DFT results

We ran HSE06 hybrid DFT on Si substituting for C (site 2 of 2) in Hf5C3Sn2 (space group No. 12) (sublattice concentration 1/9) and found that its electronic DOS in a window of about ±0.4 eV centered on the Fermi energy is 0.234 states/eV per atom.
We ran DFT (PBEsol) on the (001) facet of ScSeS (space group No. 12) (5.0 Å thick layer) and found that its electron affinity is 4.07 eV.